formula & space group & system & method & remark & formation energy per atom [eV/atom] \\
\hline
AlIn$_{2}$Se$_{2}$S & - & two-dimensional structure & PET-OMAD-S (machine-learned potential) & - & -0.56 \\
orthorhombic ordered HfGe$_{0.5}$Si$_{0.5}$O$_{4}$ & Imm2, orthorhombic & - & DFT (PBEsol) & - & -2.76 \\
orthorhombic ordered Ga$_{0.25}$Al$_{0.75}$P$_{0.25}$As$_{0.75}$ & Amm2, orthorhombic & - & PET-MAD-S 1.6 (machine-learned potential) & - & -0.60 \\
tetragonal CoNiSi$_{4}$ (cobalt nickel silicide) & P4/mmm, tetragonal & - & DFT (PBE) & doubtful: it includes the strain energy of another functional's geometry & -0.43 \\